Computed values

## orthorhombic NaAuO2 (#63)
r2SCAN meta-GGA results
V/N: 14.7 Å³/atom

## rhombohedral Mg2ScTaO6 (#146)
HSE06 hybrid DFT results
calculated smallest direct gap: 6.31 eV